Computed values

ligand substitution in aqueous medium ([Pt(OH)₄(H₂O)₂] + H⁺ + HSO₄⁻ ⇄ [Pt(SO₄)(OH)₂(H₂O)₃] + H₂O) (ligand, in any protonation state: sulfate) was studied in ωB97M-V/SMD//B3LYP-D4 with 12 explicit outer waters plus a DLPNO-CCSD(T) correction found without them (remark: not checked against measurements, and ωB97M-V/SMD's mean absolute error on binding constants is 2.5 log units), where its log10 of the equilibrium constant at 25 °C equals 5.0.
ZrO₂ with the monoclinic P21/c structure and dual cation substitution by Mg (6.25%) and Mo (6.25%) (no applied stress, one SQS realization with cell contents Zr₂₈Mg₂Mo₂O₆₄) was studied in DFT (LDA), where its mean static permittivity (at fixed strain) equals 21.1, its lowest principal static permittivity (at fixed strain) equals 16.9, its middle principal static permittivity (at fixed strain) equals 22.1 and its highest principal static permittivity (at fixed strain) equals 24.1.
Within optB88-vdW//rev-vdW-DF2, Mo(CO)₆ adsorbate on tetragonal MoSi₂(112) (Si termination) precovered with CH₃ at 4.8 nm⁻² (surface cell area 1.65 nm²) (remark: the same calculation in rev-vdW-DF2 missed its lab check on clean surfaces) is found to have an adsorption energy (negative if bound) of -0.48 eV.
a 4-atom Mn cluster on hydroxylated monoclinic HfO2(-111), with 2.3 terminal OH and 2.3 bridging OH per nm² (lowest flat-lying form) was studied in r2SCAN+rVV10, where its shortest Mn-Mn distance within the cluster equals 2.54 Å, its shortest distance to a surface O atom equals 2.05 Å, its net Bader charge on the cluster equals 1.13 e, its net Hirshfeld spin moment on the cluster equals 8.8 μB and its adhesion energy against the free cluster frozen in this shape (positive if bound) equals 4.58 eV.
The band of the C-H stretch of CH3 bonded to N (the lower in wavenumber of 2 such; 2 modes per cell) at the reacting site before the step NMe2* + H* → HNMe2 (earlier: HNMe2 dissociates at a bond to H) on clean Mo(110) (cell area 1.1 nm²) was studied in rev-vdW-DF2, where its mean length of the stretching bonds equals 1.114 Å.
Mg on Al's site next to interstitial H in rhombohedral LaAlO3 (R-3c) (charge -2, atom: Al with 6 O at 1.83 to 1.93 Å, 2.8 Å from the defect) was studied in r2SCAN ΔSCF (remark: such values missed their lab check, which had only other elements), where its core-level Al 2p binding-energy shift (relative to the perfect crystal) equals -0.37 eV, its initial-state part of the Al 2p shift (relative to the perfect crystal) equals -0.35 eV and its final-state (screening) part of the Al 2p shift (relative to the perfect crystal) equals -0.02 eV.
Within rev-vdW-DF2, the reaction Rh(CH2CHCHCH2)(Cp)* → Rh(cyclo[CCHCHCHCH])(CH2CHCHCH2)* + H* on Rh(211) precovered with 7.3 CO per nm² (surface cell area 1.78 nm²) is found to have a C-H distance in the transition state (breaking bond) of 1.60 Å, a magnitude of the transition state's imaginary frequency (rigid slab) of 967 cm-1, a net Bader charge on the adsorbate in the transition state of 0.38 e and a zero-point correction to the forward barrier of -0.24 eV.
Within optB88-vdW//rev-vdW-DF2, I elimination from adsorbed SiH₂I₂ to adsorbed SiH₂I on Si-terminated RhSi(011) (MnP-type, lattice axes b < a < c) carrying 8.8 Cl/nm² (surface cell area 1.58 nm²) (remark: the same calculation in rev-vdW-DF2 missed its lab check on clean surfaces' barriers; a lower path may have been missed) is found to have an activation barrier from the adsorbed reactant of 0.83 eV and a reverse activation barrier from the separately adsorbed products of 1.70 eV.